Calculated properties

[DFT (r2SCAN)] ZrZn2Ga in P4/mmm: average Bader volume of Zr = 14.8 Å³, average Bader volume of Zn = 16.2 Å³, average Bader volume of Ga = 18.4 Å³
[r2SCAN+rVV10 shifted to the HSE06 gap] CdHg2S3 in Cc: long-wavelength refractive index = 2.72, electronic dielectric constant = 7.42, 589 nm refractive index = 2.72, long-wavelength birefringence = 0.008, birefringence Δn at 589 nm = 0.012, direct optical absorption onset E_onset at 1 μm⁻¹ = 0.97 eV
[DFT (r2SCAN)] Au2SbSe in Cm: density of states at the Fermi energy = 0.27 per eV per atom
[DFT (r2SCAN)] InPt in P6_3/mmc: imaginary part of the interband dielectric function at 3 eV = 12, imaginary part of the interband dielectric function at 5 eV = 7.2
[DFT (r2SCAN)] Bi2Ni2HfMg in I-42d: zz component of the Bi electric-field-gradient tensor in its principal axis system = -13.8 ×10²¹ V/m², asymmetry parameter of the electric field gradient at Bi = 0.66, absolute value of the nuclear quadrupole coupling constant of bismuth = 141 MHz, highest zero-field quadrupole resonance frequency of the Bi nuclei = 22.6 MHz
[hybrid DFT (HSE06)] Ca4O(PO4)2 in P21: calculated minimum direct band gap = 6.19 eV, calculated fundamental gap including spin–orbit effects = 6.19 eV
[DFT (r2SCAN)] Cr5Te2Se6 in C2/m: closest Cr–Se contact distance = 2.52 angstrom, closest Cr–Te contact distance = 2.64 angstrom
[DFT (r2SCAN)] FeBaSi3 in I4mm: dip position in the reflection spectrum = 560 nm, reflectivity at the dip wavelength = 44 %